First-principles data

Ba2IrO4 [I4/mmm], Sc substituting for Ir, 1 in 5 by PBEsol → energy of substitution -8.2 eV
MgH$_{4}$O$_{2}$I$_{2}$ [No. 12], Te$_\text{I}$, on 1 of 6 sublattice sites by r2SCAN+D3(BJ) (remark: doubtful: it includes the strain energy of another functional's geometry) → energy of substitution 2.6 eV
Sc$_{3}$Cu$_{4}$Sn$_{2}$ [No. 157], Pt$_\text{Cu}$ (9-fold site), on 1 of 12 sublattice sites by r2SCAN → energy of substitution -1.5 eV
Al$_{2}$SiSe [No. 122], Ge$_\text{Si}$, on 1 of 8 sublattice sites by HSE06 → energy of substitution -0.2 eV
Ga$_{4}$NAs$_{2}$Sb [No. 82], P$_\text{N}$, on 1 of 4 sublattice sites by r2SCAN → energy of substitution -0.6 eV
Si$_{6}$Ge$_{5}$Sn [No. 6], B$_\text{Si}$ (site 4 of 6), on 1 of 24 sublattice sites by r2SCAN+SOC (remark: doubtful: it includes the strain energy of another functional's geometry) → energy of substitution 0.8 eV
Te$_{2}$SeO$_{7}$, substitutional vanadium on the Te site in a sheet, on 1 of 8 sublattice sites by r2SCAN → energy of substitution -3.9 eV
AgNCO [No. 11], B$_\text{N}$, on 1 of 12 sublattice sites by HSE06+D3(BJ) (remark: doubtful: it includes the strain energy of another functional's geometry) → energy of substitution 3.0 eV
La$_{2}$ScInO$_{6}$ [No. 14], Sn$_\text{In}$, on 1 of 4 sublattice sites by PBEsol → energy of substitution 1.4 eV
ZrNi$_{2}$Si$_{2}$ [No. 139], Al$_\text{Ni}$, on 1 of 10 sublattice sites by MACE-MPA-0 (machine-learned potential) → energy of substitution 1.0 eV
Nb$_{3}$V$_{8}$Mo [No. 156], Ta$_\text{Nb}$ (next to 4 Nb and 12 V), on 1 of 9 sublattice sites by MACE-MPA-0 (machine-learned potential) → energy of substitution -0.2 eV
GeAs$_{2}$Te$_{4}$ [No. 166], I$_\text{Te}$ (6-fold site), on 1 of 16 sublattice sites by r2SCAN (remark: doubtful: it includes the strain energy of another functional's geometry) → energy of substitution 0.2 eV
rhombohedral BaTiO$_{3}$, Pb$_\text{Ti}$, on 1 of 7 sublattice sites by PBEsol → energy of substitution 7.5 eV
KSbP2O8 [R-3], As substituting for O (4-fold site), 1 in 32 by r2SCAN+rVV10 (remark: doubtful: it includes the strain energy of another functional's geometry) → energy of substitution 6.2 eV
FeNiSnO4 [Imma], Cu_Fe, 1 out of 4 by optPBE-vdW (remark: doubtful: it includes the strain energy of another functional's geometry) → energy of substitution 0.1 eV
Mo$_{4}$GaSe$_{8}$ [No. 119], Te$_\text{Se}$ (3-fold site), on 1 of 16 sublattice sites by r2SCAN (remark: doubtful: the cells may differ in a second way, such as a distortion that only some of them made, so their differences needn't come from the stated change) → energy of substitution 0.8 eV
CuHg2BSe4 [I-4], Zn substituting for B, 1 in 5 by PBEsol → energy of substitution -0.8 eV
Ta$_{2}$Ru$_{3}$Co$_{3}$ [No. 99], Ni$_\text{Co}$ (next to 4 Co, 4 Ru and 4 Ta), on 1 of 12 sublattice sites by r2SCAN → energy of substitution -0.5 eV
wurtzite MgSe [No. 186], Ca$_\text{Mg}$, on 1 of 18 sublattice sites by HSE06 → energy of substitution -0.9 eV
Sc3ZrGe2C2 [P3m1], Mg substituting for Sc (site 1 of 3), 1 in 12 by HSE06 (remark: doubtful) → energy of substitution 2.3 eV
chalcopyrite AgAlSe$_{2}$, S$_\text{Se}$, on 1 of 16 sublattice sites by BLYP (remark: doubtful: it includes the strain energy of another functional's geometry) → energy of substitution -0.2 eV
MgHg$_{3}$Zn$_{2}$S$_{6}$ [No. 8], As$_\text{S}$ (next to 2 Hg and 2 Zn), on 1 of 18 sublattice sites by r2SCAN → energy of substitution 2.0 eV
SrTa4O11 [P6322], Nb substituting for Ta (site 2 of 2), 1 in 8 by r2SCAN+D3(BJ)-ATM (remark: doubtful: it includes the strain energy of another functional's geometry) → energy of substitution 0.8 eV
kutnahorite (CaMnC$_{2}$O$_{6}$), La$_\text{Ca}$, on 1 of 4 sublattice sites by mBEEF (remark: doubtful: it includes the strain energy of another functional's geometry) → energy of substitution 1.7 eV